| crystal | symmetry | system | method | remark | result |
|---|---|---|---|---|---|
| copper (Cu) | Fm-3m | freestanding 0.76 nm (110) film, 6 layers of atoms, upper face decorated with ordered fluorine adatoms at an areal density of 5.5 nm⁻² | RPBE on rescaled r2SCAN geometries | - | density of states at the Fermi level (per atom of the conductor) 0.347 states/(eV atom) |
| ruthenium metal (Ru) | P6_3/mmc | freestanding NW (wire axis ∥ [10-10], D = 0.61 nm), 10 atoms per unit cell | DFT-r2SCAN | magnetic here, unlike the bulk, perhaps spuriously; functionals differ widely on its moments | density of states at the Fermi level 1.13 states/(eV atom) |
| molybdenum disilicide (MoSi2) | I4/mmm | freestanding 0.59 nm (101) film, 6 atomic planes, both surfaces ending in Si 0.99 Å above the adjacent Mo plane as cut, ordered F overlayer adsorbed on the upper surface at a coverage of 7.4 atoms nm⁻² | DFT-r2SCAN | - | density of states at the Fermi level (per atom of the conductor) 0.313 states/(eV atom) |
| nickel disilicide (NiSi2) | Fm-3m | freestanding 4.04 nm (111) film, 39 atomic planes, both surfaces ending in Si 0.78 Å above the adjacent Ni plane as cut | PBEsol on rescaled r2SCAN geometries | - | density of states at the Fermi level 0.307 states/(eV atom) |
| nickel monoaluminide (NiAl) | Pm-3m | randomly distributed Al vacancies, 11.8 defects per 100 lattice sites, i.e. 24% of the Al sublattice | LDA on PBEsol geometries | many defects may have changed form on relaxing; not fully relaxed | density of states at the Fermi level 0.53 states/(eV atom) |
| NiSi | Pnma | antisite disorder, long-range order parameter 0.75, where 1 is ordered and 0 random | LDA on PBEsol geometries | the lattice partly rebuilt itself on relaxing; a cell changed shape, which a film might not allow; not fully relaxed | density of states at the Fermi level 0.35 states/(eV atom); energy above the perfect crystal 0.169 eV/atom |
| Pt | Fm-3m | free-standing 0.64 nm diameter [110] nanowire, 6 atoms per repeat | DFT-PBEsol | - | density of states at the Fermi level 1.97 states/(eV atom) |
| ditungsten nitride (W2N) | I4_1/amd | random distribution of Al on the W sublattice, 12.0 defects per 100 lattice sites, i.e. 18% of the W sublattice | r2SCAN on PBEsol geometries | - | density of states at the Fermi level 0.38 states/(eV atom) |
| titanium monosilicide (TiSi) | Pnma | freestanding NW (wire axis ∥ [100], D = 0.42 nm), 6 atoms per unit cell, composition Ti3Si3 | RPBE on rescaled r2SCAN geometries | partly reconstructed from the ideal cut | density of states at the Fermi level (broadened, with the Fermi level inside its gap) 0.0132 states/(eV atom) |
| metallic rhodium (Rh) | Fm-3m | freestanding 0.27 nm (110) film, 2 ML thick | DFT-r2SCAN | - | density of states at the Fermi level 1.21 states/(eV atom) |
| Os2Al3 | I4/mmm | randomly placed Os vacancies, 6.0 per 100 lattice sites, or 15% of the Os sites | DFT-PBEsol | - | density of states at the Fermi level 0.33 states/(eV atom) |
| titanium disilicide (TiSi2) | Cmcm | randomly distributed Ti vacancies, 6.1 defects per 100 lattice sites, i.e. 18% of the Ti sublattice | r2SCAN on PBEsol geometries | - | density of states at the Fermi level 0.31 states/(eV atom) |
| Al3Hf | I4/mmm | disorder due to antisite defects, tetragonal D022, degree of long-range order 0.75 on a scale from 0 for random to 1 for ordered | r2SCAN on PBEsol geometries | - | density of states at the Fermi level 0.40 states/(eV atom); energy above the perfect crystal 0.129 eV/atom |
| rhodium aluminide (RhAl) | Pm-3m | freestanding 0.63 nm (110) film, 3 layers of atoms, upper face decorated with ordered oxygen adatoms at an areal density of 8 nm⁻² | PBEsol on rescaled r2SCAN geometries | - | density of states at the Fermi level (per atom of the conductor) 0.498 states/(eV atom) |
| TaSi2 | P6222 | randomly placed Si vacancies, 3.2 per 100 lattice sites, or 5% of the Si sites | r2SCAN on PBEsol geometries | - | density of states at the Fermi level 0.29 states/(eV atom) |
| PtAl | P2_13 | freestanding 1.72 nm (110) film, 30-atomic-layer slab with two Al-terminated surfaces, each cleaved 0.65 Å above the underlying mixed Al–Pt layer | RPBE on rescaled r2SCAN geometries | - | density of states at the Fermi level 0.316 states/(eV atom) |
| molybdenum phosphide (MoP) | P-6m2 | freestanding 1.13 nm (11-20) film, 7 ML thick | PBEsol on rescaled r2SCAN geometries | functionals differ widely on its moments | density of states at the Fermi level 0.726 states/(eV atom) |
| cobalt monosilicide (CoSi) | P2_13 | random distribution of Co on the Si sublattice, 24% of Si sites or 12.0 defects per 100 total sites, initial magnetic moments parallel | r2SCAN on PBEsol geometries | this functional tends to overestimate metals' moments | density of states at the Fermi level 0.55 states/(eV atom) |
| dimolybdenum nitride (Mo2N) | I4_1/amd | random distribution of H on the N sublattice, 12.0 defects per 100 lattice sites, i.e. 36% of the N sublattice | r2SCAN on PBEsol geometries | the perfect host distorts too; even the perfect host changes shape in PBEsol, so it may not keep this structure | density of states at the Fermi level 0.50 states/(eV atom) |
| rhodium silicide (RhSi) | Pnma | freestanding NW (wire axis ∥ [001], D = 0.47 nm), 8 atoms per unit cell, composition Rh4Si4 | PBEsol on rescaled r2SCAN geometries | partly reconstructed from the ideal cut | density of states at the Fermi level (broadened, with the Fermi level inside its gap) 0.0295 states/(eV atom) |
| niobium arsenide (NbAs) | I4_1md | freestanding 1.18 nm (001) film, thickness: 8 atomic layers, termination: asymmetric (Nb on top), adsorbate: H (ordered, top side only), coverage: 8.3 atoms/nm² | DFT-r2SCAN | magnetic here, unlike the bulk, perhaps spuriously; functionals differ widely on its moments | density of states at the Fermi level (per atom of the conductor) 0.326 states/(eV atom) |
| CoAl | Pm-3m | free-standing 0.42 nm diameter [111] nanowire, 6 atoms per repeat, as Al3Co3 | DFT-PBEsol | - | density of states at the Fermi level 0.994 states/(eV atom) |
| niobium metal (Nb) | Im-3m | freestanding NW (wire axis ∥ [111], D = 1.73 nm), 37 atoms per unit cell | PBEsol + non-self-consistent spin-orbit coupling on rescaled r2SCAN geometries | functionals differ widely on its moments; its moments gain little, and may vanish with more k-points | density of states at the Fermi level 1.20 states/(eV atom) |
| Ir | Fm-3m | free-standing 0.67 nm thick (111) film, 3 atomic layers, with 7.8 Cl atoms/nm² adsorbed in an ordered layer on the top face | PBEsol + non-self-consistent spin-orbit coupling on rescaled r2SCAN geometries | - | density of states at the Fermi level (per atom of the conductor) 1.20 states/(eV atom) |